DFT results

With PBEsol ΔSCF on r²SCAN geometries, we obtain for a substitutional Ge impurity at the Zr site complexed with a substitutional Sc impurity at the Zr site in baddeleyite (ZrO2) (charge -1, atom: O with 1 Ge at 1.91 Å, 2 Zr at 2.22 to 2.26 Å and 1 Sc at 2.67 Å, 1.9 Å from the defect) (remark: such values missed their lab check) a core-level O 1s binding-energy shift (relative to the same site in the perfect crystal) of -0.18 eV and a core-level O 1s binding-energy shift (relative to the mean over O's sites in the perfect crystal) of 0.04 eV.
With r²SCAN ΔSCF on HSE06 geometries, we obtain for an O atom (bonded to 1 Zn at 1.94 Å and 3 In at 2.13 to 2.21 Å; 3.2 Å from the defect's centre; 3.0 Å into the amorphous InGaZnO4 from the interface) at an O vacancy with added N (charge -1; 0.1 Å into the amorphous InGaZnO4 from the interface) in a stack of bilayer of a-Al2O3 on top of a-InGaZnO4 (remark: atoms' shifts narrowly missed their lab check; one small model of the interface; includes a wider rearrangement of the stack) a core-level O 1s binding-energy shift (relative to the mean line inside the amorphous InGaZnO4 without the defect) of -0.44 eV.
Calculations on a substitutional Mg impurity at the In site complexed with a substitutional W impurity at the In site in bixbyite In2O3 [Ia-3] (charge +2, on the In site with 6 O at 2.18 Å and the In site with 6 O at 2.13 to 2.23 Å, atom: O with 1 W at 1.85 Å and 2 In at 2.29 to 2.42 Å, 1.9 Å from the defect) with r²SCAN ΔSCF (remark: such values missed their lab check) yield a core-level O 1s binding-energy shift (relative to the perfect crystal) of 1.58 eV, an initial-state part of the O 1s shift (relative to the perfect crystal) of 1.69 eV and a final-state (screening) part of the O 1s shift (relative to the perfect crystal) of -0.11 eV.
With LAK ΔSCF on r²SCAN geometries, we obtain for an O atom (neighbours Zn at 1.93 Å (which has 4 O), Zn at 1.96 Å (4 O), Ga at 2.00 Å (5 O), Ga at 2.08 Å (5 O); 2.51 Å from the defect) at interstitial H (charge -1; as H on metal; nearest metals Ga at 1.6 Å, Zn at 2.3 Å, Zn at 2.4 Å, Ga at 2.7 Å and Zn at 3.1 Å) in amorphous 1:3:2 indium-gallium-zinc oxide (remark: not checked against measurements; a learned potential made the glass; usually not the lowest form at this charge; without the cell's charged background, about 0.2 eV higher per unit of positive charge) a core-level O 1s binding-energy shift (relative to its element's mean in the defect-free film) of -0.42 eV.